BEEF-vdW predicts that the point defect Sr_i[0] in tetragonal Sr2Ag2NiO2Se2 (I4/mmm) (36-atom cell) has a spin polarization ratio near the Fermi energy of -33.18 % and a maximum local spin moment of 0.647 Bohr magnetons.
HSE predicts that the (110) surface of Sc5Fe (C2/m) (12.2 Å film) has a density of electronic states g(E) within roughly 0.2 eV on either side of the Fermi level of 0.877 states/eV per atom.
r²SCAN+D3(BJ) gives an ultrathin sheet of monoclinic HfZrS2Se2 (Cm) (2 layers) (remark: doubtful) an average electron effective mass of 0.49 m_e.
GGA-PBEsol predicts that tetragonal Fe2Co2Pd (I4/mmm) has a V/N of 11.7 Å³ per atom.
DFT-LDA gives the point defect Sc_Ta (next to 5 Se and 1 Te) in monoclinic Ta2W2Se7Te (Pm) (1 in 4) a density of electronic states g(E) within roughly 0.4 eV on either side of the Fermi level of 0.495 states/eV per atom.
r²SCAN+D3(BJ)-ATM gives Se substituting for S (site 3 of 3) in Zn6S5Te (R3) (1 in 20) (remark: doubtful: it includes the strain energy of another functional's geometry) an energy of substitution of 0.44 eV.
r²SCAN gives the point defect V_Au[0] (site 4 of 5) in tetragonal Au12Cu3Zn (P4/mmm) (32-atom cell, from the pure elements) an energy of formation of 0.66 eV.
PET-OMAD-S (machine-learned potential) predicts that orthorhombic Pt5Ag (Cmmm) has a V/N of 15.2 Å³ per atom.
MS0 predicts that a (110)-oriented surface of orthorhombic AgInHfS3 (Cmcm) (7.0 Å film) has an IP of 5.14 eV.
GGA-PBEsol gives the point defect Ag_Pd in tetragonal Nb2Pd (P4/nmm) (1 in 8) an energy of substitution of 1.02 eV.
vdW-DF2 gives Pb substituting for Bi (8-fold site) in MgLa3Bi5 (P63/mcm) (1 in 20) (remark: doubtful: it includes the strain energy of another functional's geometry) an energy of substitution of 0.30 eV.
rMS-RPBEl gives the point defect Y_i[0] in monoclinic Y8C4Bi (C2/m) (26-atom cell) a density of electronic states g(E) within roughly 0.4 eV on either side of the Fermi level of 0.740 states/eV per atom.
HSE06+D3(BJ) gives a sheet of VTe2 (R3m) (1 layer) a maximum local spin moment of 1.479 Bohr magnetons.
rev-vdW-DF2 predicts that monoclinic Mg4Ac4Ge4I3Br (Pm) has a mass per unit volume of 5.547 g/cm³, a mean NN distance of 3.012 Å, a length of lattice vector a of 7.915 Å, a b-axis length of 4.572 Å, a lattice parameter c of 14.77 Å and a β angle of the conventional unit cell of 100.3 °.
GGA-PBEsol gives rhombohedral SrCaRhGa (R3m) an elastic modulus C33 of 26.39 GPa, an elastic modulus C44 of 6.21 GPa, a Poisson's ratio from the Hill-averaged bulk and shear moduli of 0.362, a longitudinal sound velocity vl (polycrystalline) of 3.115 km/s, a transverse acoustic velocity vT in polycrystalline form of 1.449 km/s and a Debye temperature from elastic wave velocities of 157.0 K.
OFR2 predicts that a (100)-oriented surface of orthorhombic Ca2MgPAs (Cmc21) (8.4 Å film) has a calculated band gap of 0.77 eV.
DFT-LDA predicts that Ir substituting for Cu (site 1 of 3) in Cu2C3S3 (P-1) (1 in 8) has a density of electronic states g(E) within roughly 0.4 eV on either side of the Fermi level of 0.231 states/eV per atom.
PET-OMat-S (machine-learned potential) predicts that tetragonal V2Ir3Zn (P4/mmm) has a V/N of 14.0 Å³ per atom.
r²SCAN+D3(BJ)-ATM predicts that a (10-10)-oriented surface of hexagonal HfZr2 (P6/mmm) (17.1 Å film) has a surface energy per unit area of 2.32 J/m2.
HISS predicts that the (100) surface of PbSn4S5 (I4) (9.1 Å film) (remark: doubtful: the cells may differ in a second way, such as a distortion that only some of them made, so their differences needn't come from the stated change) has a calculated band gap of 1.87 eV.
DFT-LDA predicts that a (110)-oriented surface of monoclinic Au2Ag7Ga2 (C2/m) (9.3 Å film) has a density of electronic states g(E) within roughly 0.2 eV on either side of the Fermi level of 0.328 states/eV per atom.
PET-OMat-S+D3(BJ) (machine-learned potential) gives monoclinic BiSbSSe2 (Cm) an arithmetic mean of the Voigt and Reuss shear moduli of 18.13 GPa, an E_VRH of 46.39 GPa, a highest zone-center phonon frequency of the computed cell of 248.6 cm^-1 and a Poisson's ratio from the Hill-averaged bulk and shear moduli of 0.280.
HSE gives the (10-10) surface of FeCo3 (P-3m1) (10.6 Å film) (remark: doubtful) a work function φ of 4.53 eV.
HISS gives a (110)-oriented surface of tetragonal germanium monophosphide (5.0 Å film) a work function φ of 5.24 eV.